Calculated properties

[r2SCAN-D4/SMD//B3LYP-D4] aqueous reaction with reactants HF and Si(SiH₃)(OSiH₃)₃ and products SiF(SiH₃)(OSiH₃)₂ and SiH₃(OH), undissociated molecules at 1 mol/L in pure water, no explicit solvent (remark: checked against only a few measurements; the continuum hydrates HF too weakly): Gibbs free energy of reaction at 25 °C = -29.9 kJ mol⁻¹
[PBE0-D3(BJ)/SMD//B3LYP-D4] the aqueous reaction H2O + [GeF5]⁻ → HF + [GeF4(OH)]⁻, undissociated molecules at 1 mol/L in pure water, no explicit solvent (remark: checked against only a few measurements; the continuum hydrates HF too weakly): Gibbs free energy of reaction at 25 °C = 22.0 kJ mol⁻¹
[PBE0-D3(BJ)/SMD//B3LYP-D4] aqueous-phase conversion of Sb(OH)₂(OSb(OH)₂) and H₃PO₄ into P(O)(OH)₂(OSb(OH)₂) and Sb(OH)₃, undissociated molecules at 1 mol/L in pure water, no explicit solvent (remark: checked against only a few measurements): Gibbs free energy of reaction at 25 °C = -26.2 kJ mol⁻¹
[DLPNO-CCSD(T)/CBS//B3LYP-D4 plus ωB97M-V/SMD solvation] aqueous reaction H2O + H16Si10 (SMILES [SiH2]1[SiH]2[SiH2][SiH]3[SiH2][SiH]1[SiH2][SiH]([SiH2]2)[SiH2]3) → H18OSi10 (SMILES O[SiH2][SiH]1[SiH2][SiH]2[SiH2][SiH2][SiH2][SiH]([SiH2]1)[SiH2]2), undissociated molecules at 1 mol/L in pure water, no explicit solvent (remark: checked against only a few measurements): Gibbs free energy of reaction at 25 °C = -21.5 kJ mol⁻¹
[DLPNO-CCSD(T)/CBS//B3LYP-D4 plus ωB97M-V/SMD solvation] process HCl + Ge(OH)₃(OGeF(OH)₂) → GeFCl(OH)₂ + Ge(OH)₄ in the aqueous phase, undissociated molecules at 1 mol/L in pure water, no explicit solvent (remark: checked against only a few measurements): Gibbs free energy of reaction at 25 °C = -26.7 kJ mol⁻¹
[ωB97M-V/C-PCM//B3LYP-D4] the aqueous reaction H2O2 + H16OSi10 (SMILES O[SiH]1[SiH]2[SiH2][SiH]3[SiH2][SiH]([SiH2]2)[SiH2][SiH]1[SiH2]3) → H2O + H16O2Si10 (SMILES O[SiH]1O[SiH]2[SiH2][SiH]3[SiH2][SiH]([SiH2]2)[SiH2][SiH]1[SiH2]3), undissociated molecules at 1 mol/L in pure water, no explicit solvent (remark: checked against only a few measurements): Gibbs free energy of reaction at 25 °C = -501.4 kJ mol⁻¹
[LC-ωPBE-D3(BJ)/SMD//B3LYP-D4] aqueous reaction Si(OH)(CH3)2(OSi(OH)3) + H3PO4 → Si(OH)(CH3)2(OP(O)(OH)2) + Si(OH)4, undissociated molecules at 1 mol/L in pure water, no explicit solvent (remark: checked against only a few measurements): Gibbs free energy of reaction at 25 °C = 1.0 kJ mol⁻¹
[ωB97M-V/C-PCM//B3LYP-D4] aqueous reaction with reactants HF and Si(OH)(NH₂)₃ and products NH₃ and SiF(OH)(NH₂)₂, undissociated molecules at 1 mol/L in pure water, no explicit solvent (remark: checked against only a few measurements): Gibbs free energy of reaction at 25 °C = -95.4 kJ mol⁻¹
[ωB97M-V/C-PCM//B3LYP-D4] the aqueous reaction Br2 + SiF2(SiH3)2 → SiF2Br(SiH3) + SiH3Br, undissociated molecules at 1 mol/L in pure water, no explicit solvent (remark: checked against only a few measurements): Gibbs free energy of reaction at 25 °C = -296.0 kJ mol⁻¹
[r2SCAN-D4/SMD//B3LYP-D4] aqueous exchange reaction with reactants H₃PO₄ + Si(OH)₃(OB(OH)₂) and products Si(OH)₃(OP(O)(OH)₂) + B(OH)₃, undissociated molecules at 1 mol/L in pure water, no explicit solvent (remark: checked against only a few measurements): Gibbs free energy of reaction at 25 °C = -2.9 kJ mol⁻¹
[ωB97M-V/C-PCM//B3LYP-D4] aqueous reaction with reactants H₂O and Ge(SiH₃)₂(OSiH₃)₂ and products Ge(OH)(SiH₃)(OSiH₃)₂ and SiH₄, undissociated molecules at 1 mol/L in pure water, no explicit solvent (remark: checked against only a few measurements): Gibbs free energy of reaction at 25 °C = -44.2 kJ mol⁻¹
[ωB97M-V/C-PCM//B3LYP-D4] aqueous reaction with reactants H₂O and SiH(GeH₃)₂(SiH₃) and products SiH(OH)(GeH₃)(SiH₃) and GeH₄, undissociated molecules at 1 mol/L in pure water, no explicit solvent (remark: checked against only a few measurements): Gibbs free energy of reaction at 25 °C = -51.4 kJ mol⁻¹